Computed values

Compound	Symmetry	Theory	Near-Fermi-level density of states (DOS, window half-width ≈ 0.2 eV) [states/eV per atom]	Spin polarization near the Fermi level [%]
KOsOCl4	C2/m	r2SCAN	0.541	-69.78